Computed values

Task: estimate the a learned potential, quasi-harmonic to first order, on a structure that the potential relaxed and DFT didn't result for Zr5Ge3B (space group P63/mcm).
Answer: thermal expansion coefficient along the c axis at room temperature from a machine-learned potential 10.7 10⁻⁶/K